Fe2IrAl3 (space group P4/mmm) | DFT-r2SCAN | N(E) within ~0.2 eV of E_F: 0.637 states/eV per atom | spin polarisation near the Fermi level: -70.78 % | maximum local spin moment: 0.743 Bohr magnetons
CoCuC8N12 (space group Cmmm) | DFT-r2SCAN (remark: not the ground state; doubtful) | maximum local spin moment: 2.477 Bohr magnetons
AgCdAlTe3 (space group Cm) | DFT-r2SCAN | ΔE_f: -0.46 eV per atom
Ga3Al2SbN3As3 (space group P31m), (10-10) surface, 15.4 Å film | DFT-PBEsol | electron affinity (EA): 4.21 eV
Cs4RhO4 (space group I4/m) | DFT-PBEsol (remark: not the ground state; doubtful: the gap is so narrow that the bands may be inverted) | hole effective mass (harmonic mean over directions): 3.690 m0
Sr4Nb3O10 (space group I4/mmm), neutral Nb vacancy (site 1 of 2), 34-atom cell | DFT-HSE06 | N(E) within ~0.4 eV of E_F: 0.037 states/eV per atom
monoclinic Zr₂Ti₃NbN₆ (zirconium titanium niobium nitride) (space group Pm), neutral zirconium vacancy (VZr) (site 2 of 2), 24-atom cell | DFT-r2SCAN | mean outward relaxation of the nearest neighbours around the defect: 0.068 Å | maximum host-atom displacement: 0.153 Å
Cs3RbCu2P2 (space group Pm), neutral Cu-on-P antisite (10-fold site), 32-atom cell, from the pure elements | PET-OMat-S (machine-learned potential) | ΔE_f: 3.16 eV